Calculated properties

Cd2HgSTe2 (space group P3m1, no. 156) by PET-OMat-S (machine-learned potential) → G_VRH 14.06 GPa, VRH Young's modulus 37.54 GPa, elastic modulus C11 59.64 GPa, elastic modulus C12 27.48 GPa, elastic modulus C13 24.97 GPa, elastic modulus C33 66.12 GPa
Mg2LaCo9 (space group R-3m) by PET-OMat-S (machine-learned potential) → G_VRH 39.63 GPa, VRH Young's modulus 106.2 GPa, elastic modulus C11 153.2 GPa, elastic modulus C12 92.93 GPa, elastic modulus C13 75.48 GPa, elastic modulus C33 204.0 GPa
Zn3Se2Te (space group P3m1) by PET-MAD-S 1.6 (machine-learned potential) → G_VRH 27.31 GPa, VRH Young's modulus 70.36 GPa, elastic modulus C11 92.75 GPa, elastic modulus C12 39.15 GPa, elastic modulus C13 30.85 GPa, elastic modulus C33 111.6 GPa
SrB6 (space group Pm-3m), on the lattice of LaB6 by GGA-PBE → G_VRH 117.7 GPa, VRH Young's modulus 285.5 GPa, elastic modulus C11 450.6 GPa, elastic modulus C12 23.24 GPa, elastic modulus C44 77.17 GPa, νH 0.213
Al3GaSr (space group Cmmm, no. 65) by PET-OMat-S (machine-learned potential) → G_VRH 24.39 GPa, VRH Young's modulus 63.43 GPa, Γ-point frequency of the computational cell's topmost phonon branch 356.2 1/cm, energy relative to the I-4m2 ordering -27.18 meV atom⁻¹
SnSi5C4Ge2 (space group Pmm2) by PET-OMat-S (machine-learned potential) → G_VRH 70.80 GPa, VRH Young's modulus 179.7 GPa
AsIn3P2 (space group I-4m2, no. 119) by GGA-PBE → G_VRH 28.60 GPa, VRH Young's modulus 73.05 GPa, elastic modulus C11 98.95 GPa, elastic modulus C12 23.38 GPa, elastic modulus C13 41.86 GPa, elastic modulus C33 79.47 GPa
Cs2HgTe2 (space group Pbam) by PET-MAD-S 1.6+D3(BJ) (machine-learned potential) → G_VRH 4.84 GPa, VRH Young's modulus 12.81 GPa, νH 0.323, longitudinal wave velocity of the polycrystalline aggregate 1.917 km/s, aggregate shear-wave velocity VS 0.979 km/s, Debye temperature from elastic wave velocities 90.21 K
AgB2C2Li (space group P-3m1, no. 164) by SevenNet-l3i5 (machine-learned potential) (remark: doubtful: it relaxed to a cell whose proportions differ from the given one's by over 8%) → G_VRH 46.53 GPa, VRH Young's modulus 126.1 GPa, elastic modulus C11 492.0 GPa, elastic modulus C12 163.8 GPa, elastic modulus C13 50.28 GPa, elastic modulus C33 123.9 GPa
Li4Sr (space group P63/mmc, no. 194) by PET-OMat-S (machine-learned potential) → G_VRH 6.30 GPa, VRH Young's modulus 16.27 GPa, elastic modulus C11 23.10 GPa, elastic modulus C12 8.71 GPa, elastic modulus C13 7.79 GPa, elastic modulus C33 21.61 GPa
InN2Sc (space group P3m1, no. 156) by GGA-PBEsol → G_VRH 47.04 GPa, VRH Young's modulus 126.8 GPa, elastic modulus C11 224.9 GPa, elastic modulus C12 124.3 GPa, elastic modulus C13 106.7 GPa
Cd4S3Se (space group P3m1, no. 156) by GGA-PBEsol → G_VRH 16.88 GPa, VRH Young's modulus 46.24 GPa, elastic modulus C11 83.44 GPa, elastic modulus C12 50.37 GPa, elastic modulus C13 42.90 GPa
Mg2S3Zn (space group P3m1, no. 156) by GGA-PBE → G_VRH 22.79 GPa, VRH Young's modulus 60.64 GPa, elastic modulus C11 97.14 GPa, elastic modulus C12 43.46 GPa, elastic modulus C13 37.22 GPa
RuCoIr2Si8 (space group P2/m) by PET-OMat-S (machine-learned potential) → G_VRH 46.78 GPa, VRH Young's modulus 128.4 GPa
HfVCN (space group P3m1) by SevenNet-l3i5 (machine-learned potential) → G_VRH 115.8 GPa, VRH Young's modulus 306.7 GPa, elastic modulus C11 443.0 GPa, elastic modulus C12 214.5 GPa, elastic modulus C13 194.8 GPa, elastic modulus C33 527.8 GPa
As2In3P (space group Imm2, no. 44) by GFN1-xTB (tight binding) → G_VRH 17.44 GPa, VRH Young's modulus 47.51 GPa, νH 0.362, empirical Vickers hardness estimate 2.634 GPa, longitudinal wave velocity of the polycrystalline aggregate 3.908 km/s, aggregate shear-wave velocity VS 1.817 km/s